With r2SCAN+rVV10, we obtain for the band of the antisymmetric Hf-N stretch of N bonded to two C and Hf (mixed with the rock of CH3 bonded to N; symmetric N-C stretch of CH3 bonded to N; one mode per cell) at the reacting site after the step Mg-O-H* + Hf(NMe2)4 → Mg-O-Hf(NMe2)3* + HNMe2 (earlier: MgCp2 binds at O-H and loses Cp as CpH, then H2O replaces the grafted group's Cp with OH, releasing CpH) on SiO2(101) (α-cristobalite, 4.9 single silanols/nm²) (1.6 nm² per periodic cell) (remark: such values missed their lab check in r2SCAN+rVV10; the product may have lower forms) a harmonic vibrational frequency of 541 cm-1 and a vibrational wavenumber in the harmonic approximation with hydrogen exchanged for deuterium of 481 cm-1.